{"formula": "La2Ru4SiGe3N2", "sg": "Amm2", "xc": "LDA", "remark": "doubtful: it includes the strain energy of another functional's geometry", "mixing energy relative to LaRu₂Si₂N and LaRu₂Ge₂N in the I4/mmm structure [meV/atom]": 1.346}